## CdZnGe₂P₄ (space group I4̄), oxygen at the phosphorus position, at the defect's most favorable μ limit
r2SCAN with HSE06 band edges results
energy of defect formation with the Fermi level at the gap centre: 2.01 eV